Relaxed structures from a DFT study of B on Ga's site next to O on As's site in GaAs (F-43m)

They can include metastable forms, forms that only their symmetry keeps from distorting, and reference structures, such as a clean host or a free molecule. Many lattices were held, and may come from another functional. Learned potentials proposed many of the starting structures, and made any amorphous part.

A supercell with the defect (107 As, 1 B, 107 Ga and 1 O atoms, net moment 1 μB), relaxed in HSE06:
216
Lattice="0 0 -17.0037 17.0042 0 0 0 -17.0043 0" pbc="T T T"
Ga 2.838 -14.188 -17
Ga 8.491 -14.182 -16.995
Ga 5.661 -11.337 -16.996
Ga 5.562 -5.577 -16.997
Ga 8.486 -2.83 -17
Ga 0.091 -0.106 -16.996
Ga 11.336 -0.007 -16.996
Ga 5.562 -0.106 -16.695
As 1.522 -4.144 -15.825
As 1.54 -15.702 -15.585
As 12.759 -15.591 -15.588
As 4.258 -12.763 -15.58
As 9.914 -12.758 -15.58
As 15.631 -12.798 -15.582
As 1.418 -9.921 -15.59
As 7.08 -9.912 -15.588
As 12.751 -9.92 -15.585
As 4.239 -7.085 -15.598
As 15.588 -7.083 -15.601
As 9.874 -7.041 -15.582
As 12.751 -4.25 -15.589
As 6.97 -4.127 -15.588
As 9.91 -1.41 -15.579
As 15.586 -1.427 -15.599
As 7.09 -15.583 -15.533
O 4.612 -1.058 -15.224
Ga 2.84 -5.577 -14.275
Ga 0.09 -2.825 -14.276
Ga 5.564 -2.529 -14.273
Ga 3.142 -0.106 -14.275
Ga 0.074 -14.244 -14.182
Ga 11.357 -14.159 -14.169
Ga 2.841 -11.337 -14.177
Ga 8.513 -11.316 -14.169
Ga 14.199 -11.348 -14.179
Ga 0.011 -8.485 -14.182
Ga 5.661 -8.494 -14.177
Ga 11.325 -8.473 -14.179
Ga 14.188 -5.657 -14.182
Ga 8.428 -5.594 -14.182
Ga 11.336 -2.827 -14.176
Ga 14.178 -0.007 -14.177
Ga 8.539 -16.972 -14.136
Ga 5.702 -14.134 -14.137
As 4.25 -4.127 -12.868
As 1.542 -1.417 -12.868
As 15.609 -15.602 -12.768
As 1.432 -12.768 -12.765
As 12.774 -12.747 -12.752
As 4.25 -9.912 -12.758
As 9.925 -9.898 -12.752
As 15.604 -9.912 -12.764
As 7.07 -7.062 -12.768
As 12.76 -7.068 -12.764
As 1.438 -7.021 -12.816
As 9.904 -4.236 -12.765
As 15.652 -4.229 -12.817
As 12.76 -1.418 -12.757
As 4.306 -15.583 -12.749
As 9.954 -15.564 -12.729
As 7.109 -12.718 -12.729
As 7.092 -1.364 -12.747
Ga 2.834 -8.463 -11.373
Ga 0.01 -5.658 -11.362
Ga 5.656 -5.594 -11.41
Ga 2.838 -2.83 -11.352
Ga 14.21 -2.835 -11.374
Ga 0.074 -0.013 -11.411
Ga 5.702 -16.972 -11.299
Ga 2.844 -14.182 -11.347
Ga 8.518 -14.155 -11.32
Ga 14.193 -14.175 -11.34
Ga 0.011 -11.342 -11.349
Ga 5.669 -11.316 -11.325
Ga 11.346 -11.327 -11.337
Ga 8.498 -8.479 -11.34
Ga 14.173 -8.5 -11.349
Ga 11.332 -5.658 -11.349
Ga 8.492 -2.825 -11.346
Ga 11.357 0 -11.325
As 4.256 -7.04 -9.964
As 15.632 -1.412 -9.964
As 1.432 -15.6 -9.934
As 7.109 -15.564 -9.884
As 12.774 -15.586 -9.912
As 4.258 -12.758 -9.924
As 15.603 -12.754 -9.92
As 9.932 -12.74 -9.906
As 1.43 -9.909 -9.944
As 7.086 -9.898 -9.913
As 12.76 -9.912 -9.92
As 9.918 -7.069 -9.92
As 15.595 -7.078 -9.94
As 1.423 -4.245 -9.934
As 7.073 -4.236 -9.934
As 12.764 -4.237 -9.944
As 4.259 -1.41 -9.928
As 9.916 -1.41 -9.923
Ga 0.011 -14.184 -8.507
Ga 5.669 -14.159 -8.482
Ga 11.346 -14.172 -8.492
Ga 2.836 -11.341 -8.506
Ga 8.501 -11.327 -8.492
Ga 14.175 -11.34 -8.505
Ga 0.001 -8.507 -8.521
Ga 5.659 -8.473 -8.513
Ga 11.333 -8.498 -8.505
Ga 2.835 -5.663 -8.514
Ga 8.489 -5.658 -8.506
Ga 14.165 -5.668 -8.521
Ga 0.005 -2.833 -8.514
Ga 5.662 -2.827 -8.502
Ga 11.333 -2.833 -8.505
Ga 2.841 -0.007 -8.502
Ga 8.513 0 -8.482
Ga 14.199 -0.011 -8.513
As 4.25 -15.591 -7.079
As 9.926 -15.586 -7.064
As 15.604 -15.599 -7.078
As 1.43 -12.779 -7.075
As 12.76 -12.755 -7.078
As 7.086 -12.747 -7.064
As 4.253 -9.92 -7.087
As 9.918 -9.912 -7.078
As 15.591 -9.924 -7.09
As 1.417 -7.092 -7.104
As 7.074 -7.068 -7.078
As 12.748 -7.081 -7.09
As 4.248 -4.25 -7.087
As 15.58 -4.251 -7.103
As 9.894 -4.237 -7.074
As 1.418 -1.42 -7.087
As 7.081 -1.418 -7.078
As 12.752 -1.416 -7.086
Ga 14.174 -14.184 -5.665
Ga 0.001 -11.356 -5.673
Ga 11.333 -11.34 -5.663
Ga 2.827 -8.506 -5.671
Ga 8.489 -8.5 -5.665
Ga 14.163 -8.51 -5.675
Ga 5.656 -5.657 -5.651
Ga 11.317 -5.668 -5.673
Ga 16.992 -5.681 -5.69
Ga 2.821 -2.848 -5.668
Ga 14.167 -2.841 -5.671
Ga 0.011 -0.013 -5.65
Ga 5.661 -0.007 -5.66
Ga 2.834 -14.208 -5.628
Ga 8.498 -14.175 -5.645
Ga 5.659 -11.348 -5.639
Ga 8.465 -2.835 -5.628
Ga 11.325 -0.011 -5.639
As 1.416 -9.938 -4.259
As 15.576 -7.095 -4.262
As 1.396 -4.272 -4.271
As 12.735 -4.252 -4.258
As 4.239 -1.427 -4.253
As 1.439 -15.651 -4.187
As 7.071 -15.602 -4.229
As 12.76 -15.599 -4.234
As 4.256 -12.798 -4.207
As 9.918 -12.754 -4.235
As 15.595 -12.775 -4.244
As 7.074 -9.912 -4.234
As 12.748 -9.924 -4.247
As 4.237 -7.082 -4.25
As 9.898 -7.078 -4.244
As 7.021 -4.229 -4.186
As 9.874 -1.412 -4.207
As 15.59 -1.432 -4.249
Ga 0.011 -14.198 -2.824
Ga 5.656 -14.244 -2.76
Ga 11.332 -14.184 -2.824
Ga 14.165 -11.356 -2.833
Ga 2.835 -11.348 -2.829
Ga 8.489 -11.341 -2.823
Ga 5.656 -8.485 -2.823
Ga 11.317 -8.507 -2.833
Ga 16.991 -8.526 -2.847
Ga 2.809 -5.668 -2.832
Ga 8.475 -5.658 -2.824
Ga 14.148 -5.681 -2.846
Ga 0.002 -2.86 -2.832
Ga 11.324 -2.833 -2.829
Ga 8.427 -0.013 -2.76
Ga 14.188 -0.013 -2.823
Ga 5.562 -2.825 -2.743
Ga 2.842 -0.106 -2.743
As 15.651 -15.651 -1.395
As 9.904 -15.6 -1.403
As 1.423 -12.768 -1.411
As 7.073 -12.768 -1.402
As 12.763 -12.779 -1.404
As 4.248 -9.921 -1.416
As 9.894 -9.909 -1.404
As 15.58 -9.938 -1.418
As 1.396 -7.106 -1.439
As 12.735 -7.092 -1.417
As 7.022 -7.021 -1.396
As 15.568 -4.272 -1.438
As 9.904 -4.245 -1.411
As 12.751 -1.42 -1.416
As 4.253 -15.702 -1.294
As 4.013 -4.144 -1.312
As 1.524 -1.655 -1.31
As 6.969 -1.417 -1.292
B 2.549 -3.122 -0.285
Ga 14.21 -14.208 0
Ga 0.005 -11.348 0.001
Ga 11.332 -11.341 0.001
Ga 2.821 -8.502 -0.013
Ga 8.464 -8.463 0
Ga 14.167 -8.507 -0.007
Ga 0.002 -5.668 -0.025
Ga 11.324 -5.663 0.001
Ga 14.17 -2.848 -0.013
